First-principles data

We ran r²SCAN ΔSCF on r²SCAN+rVV10 geometries on a Co atom (bonded to 4 C, and to 3 Cu of the surface; one of 2 alike) of intact adsorbed dicobalt hexacarbonyl tert-butylacetylene on clean (111) surface of copper (adsorbate coverage of 0.67 per nm²) (remark: not checked against measurements; partly dissociated, with a bond stretched by over 18%; less sure for a transition metal in a compound) and found that its core-level Co 2p3/2 binding-energy shift (relative to Co bonded to 5 C and Co in gaseous CCTBA, after adding the adsorbate-free surface's work function) is -2.64 eV, its initial-state part of the Co 2p3/2 shift (relative to Co bonded to 5 C and Co in gaseous CCTBA, after adding the adsorbate-free surface's work function) is -0.41 eV and its final-state (screening) part of the Co 2p3/2 shift (relative to Co bonded to 5 C and Co in gaseous CCTBA, after adding the adsorbate-free surface's work function) is -2.23 eV.
We ran RPBE ΔSCF on r²SCAN+rVV10 geometries on a surface Co atom (bonded to 9 Co, and to Al of the adsorbate; level with the adsorbate-free surface's top heavy atom) beside intact adsorbed AlMe2Cl on clean (0001) surface of cobalt (adsorbate coverage of 1.19 per nm²) (remark: its lab check passed, but had no case like this; partly dissociated, with a bond stretched by over 18%; at best metastable, as a reacted form is lower; about the mean of a spin-split line) and found that its binding energy offset of the cobalt 2p3/2 photoemission peak from the substrate's own peak is -0.11 eV.
When a Co atom (in C11H10Co2O5; bonded to 5 C and Co, and to Ti of the surface) of the adsorbed product of the step CCTBA → CO* + C11H10Co2O5* (CCTBA dissociates at its Co-C bond) on clean TiN(100) (adsorbate coverage of 0.86 per nm²) is calculated with r²SCAN ΔSCF on r²SCAN+rVV10 geometries (remark: not checked against measurements; the product may have lower forms; less sure for a transition metal in a compound), the core-level Co 2p3/2 binding-energy shift (relative to Co bonded to 5 C and Co in gaseous CCTBA, after adding the adsorbate-free surface's work function) is -4.06 eV, the initial-state part of the Co 2p3/2 shift (relative to Co bonded to 5 C and Co in gaseous CCTBA, after adding the adsorbate-free surface's work function) is -2.28 eV and the final-state (screening) part of the Co 2p3/2 shift (relative to Co bonded to 5 C and Co in gaseous CCTBA, after adding the adsorbate-free surface's work function) is -1.78 eV.
We ran RPBE ΔSCF on r²SCAN+rVV10 geometries on a surface Co atom (bonded to 7 Si, and to Br of the adsorbate; 0.5 Å below the adsorbate-free surface's top heavy atom; one of 2 alike) beside reacted SiBr4 (split into Br2Si (on Co and Si) and 2 × Br (on Co and Si)) on bare CoSi2(111), ending in a Si-Co-Si trilayer (coverage 0.91 per nm²) (remark: its lab check passed, but had no case like this; other products may be lower) and found that its binding energy offset of the cobalt 2p3/2 photoemission peak from the substrate's own peak is -0.26 eV.